{"formula": "amorphous SiO₂ surface with an OH density of 4.1 nm⁻²", "case": "reaction O-H* + Ru(dmpd)2 → O-Ru(dmpd)* + Hdmpd (Ru(dmpd)2 = bis(2,4-dimethylpentadienyl)ruthenium), cell footprint 1.45 nm², gas pressure set to 10 Pa", "xc": "transition-state theory on rev-vdW-DF2//r2SCAN+rVV10", "remark": "this method missed its lab check on sticking probabilities; a higher saddle may lie on the way; a lower path may exist; one patch of a glass that a learned potential made; the saddle may be that of another motion; the slab has a lower form", "log10 of net reaction events per site per second at 150 °C, disregarding competing reactions": -5.3, "log10 of net reaction events per site per second at 250 °C, disregarding competing reactions": -4.2, "log10 of net reaction events per site per second at 350 °C, disregarding competing reactions": -3.8, "log10 of net reaction events per site per second at 450 °C, disregarding competing reactions": -3.4}
{"formula": "non-crystalline Si₃N₄ with 4.3 surface NH₂ and 4.3 surface NH per square nanometer", "case": "reaction APTES → C9H22NO3Si* + H* (by N-H scission, opening one of the surface's Si-N bonds; APTES = (3-aminopropyl)triethoxysilane), cell footprint 1.16 nm², gas pressure set to 10 Pa", "xc": "transition-state theory on optB88-vdW//r2SCAN+rVV10", "remark": "r2SCAN+rVV10 missed its lab check on sticking probabilities; crowded by its periodic images; its edge-sharing tetrahedra may be unusually reactive; one patch of a glass that a learned potential made; the product can fall back, so it assumes a further step that takes 1 s; the slab has a lower form", "log10 of net reaction events per site per second at 150 °C, disregarding competing reactions": -1.1, "log10 of net reaction events per site per second at 250 °C, disregarding competing reactions": -3.2, "log10 of net reaction events per site per second at 350 °C, disregarding competing reactions": -5.2, "log10 of net reaction events per site per second at 450 °C, disregarding competing reactions": -6.7}
{"formula": "clean (0001) surface of ruthenium", "case": "reaction Ru(dmbd)(CO)3 → Ru(dmbd)(CO)2* + CO* (Ru(dmbd)(CO)3 = tricarbonyl(2,3-dimethylbutadiene)ruthenium) at a full inhibitor layer of pyridine (bound by pyridine → pyridine*; 2.5 per nm²), cell footprint 1.57 nm², gas pressure set to 10 Pa", "xc": "transition-state theory on optB88-vdW//r2SCAN+rVV10", "remark": "not checked against measurements; from a constrained structure, not a true saddle; other bonds change too; the inhibitors move aside, over an unknown barrier; the rate leaves out the wait in a deeper state, so may be far too fast; the top may be a constrained point on the way into the layer; with estimated vibrations", "log10 of net reaction events per site per second at 150 °C, disregarding competing reactions": -11.0, "log10 of net reaction events per site per second at 250 °C, disregarding competing reactions": -9.4, "log10 of net reaction events per site per second at 350 °C, disregarding competing reactions": -8.3}
{"formula": "clean (110) surface of tungsten", "case": "reaction Hf(OtBu)4 → C16H35HfO4* + H* (by C-H scission; Hf(OtBu)4 = tetrakis(tert-butoxo)hafnium) at a full inhibitor layer of acetylacetone (enol) (bound by Hacac → C5H7O2* + ½ H2; 2.7 per nm²), less one molecule per cell,, cell footprint 1.48 nm², gas pressure set to 10 Pa", "xc": "transition-state theory on r2SCAN+rVV10", "remark": "not checked against measurements; assumes that the H is carried off; with estimated vibrations", "log10 of net reaction events per site per second at 150 °C, disregarding competing reactions": 0.0, "log10 of net reaction events per site per second at 250 °C, disregarding competing reactions": -1.4, "log10 of net reaction events per site per second at 350 °C, disregarding competing reactions": -2.3}
{"formula": "amorphous HfO₂ surface with an OH density of 6.7 nm⁻²", "case": "reaction OH* + PhSH → SPh* + H2O (PhSH = benzenethiol), cell footprint 1.19 nm², gas pressure set to 10 Pa", "xc": "transition-state theory on rev-vdW-DF2//r2SCAN+rVV10", "remark": "this method missed its lab check on sticking probabilities; an approximate top, which may be no true saddle; one patch of a glass that a learned potential made; the product can fall back, so it assumes a further step that takes 1 s; with estimated vibrations", "log10 of net reaction events per site per second at 150 °C, disregarding competing reactions": -5.8, "log10 of net reaction events per site per second at 250 °C, disregarding competing reactions": -6.0, "log10 of net reaction events per site per second at 350 °C, disregarding competing reactions": -4.6, "log10 of net reaction events per site per second at 450 °C, disregarding competing reactions": -3.6}
{"formula": "clean (111) surface of copper", "case": "reaction [C6H13S]* + HfCl4 → Cl* + [C6H13S]HfCl3 at a full inhibitor layer of hexanethiol (bound by HexSH → C6H13S* + ½ H2; 6.1 per nm²), less one molecule per cell,, cell footprint 1.48 nm², gas pressure set to 10 Pa", "xc": "transition-state theory on rev-vdW-DF2//r2SCAN+rVV10", "remark": "not checked against measurements; from a constrained structure, not a true saddle; the products lie above the transition state; the top may be a constrained point on the way into the layer; with estimated vibrations", "log10 of net reaction events per site per second at 150 °C, disregarding competing reactions": -12.1, "log10 of net reaction events per site per second at 250 °C, disregarding competing reactions": -9.9, "log10 of net reaction events per site per second at 350 °C, disregarding competing reactions": -8.4}